DFT results

## Hg₂Cd₆ZnTe₃Se₆ in #44, neutral cadmium monovacancy
r2SCAN+rVV10 results
vacancy-induced change in total magnetic moment: 0.00 Bohr magnetons

## InGaSe₃ (112̄0) surface in #160
r2SCAN+rVV10 results
E_surf: 0.5 J/m²

## KNO3 in R-3c, (11-26) surface
r2SCAN+rVV10 results
remark: perhaps lowered by a distortion
E_surf: 0.2 J/m²

## CaMn2AsN in Cmcm
r²SCAN results
volume: 16 A^3/atom

## KBiTe2 in Fd-3m
DD-RSH-CAM with spin-orbit coupling results
calculated band gap Eg: 1.1 eV

## NaLi₃TiTeSe₃ in #62, spin polarization neglected
r2SCAN+rVV10 results
volume: 25 A^3/atom

## Si₄B₆O₁₇ in #5
r2SCAN+rVV10 results
volume: 20 A^3/atom

## Sr₂P₂S₆ in #14
DD-r2SCANH with spin-orbit coupling results
calculated band gap Eg: 5.0 eV

## In₂Se in #164
r2SCAN+rVV10 results
volume: 27 A^3/atom

## Ba₅O₄Te in #65
r²SCAN results
volume: 27 A^3/atom

## Ta₆Ni₁₁CuHg₂ in #99
r²SCAN results
remark: the magnetic order is undecided
site magnetic moment (max.): 0.14 Bohr magnetons
saturation magnetization: 0.02 T
absolute spin polarisation at the Fermi level: 3 %

## Sc₂CoGa (001) surface in #123
r²SCAN results
remark: on the Sc side of (001), C next to Sc, H to Co and Sc
dissociative chemisorption energy of CH₄ with fragments on neighbouring sites at the r²SCAN level: -0.77 eV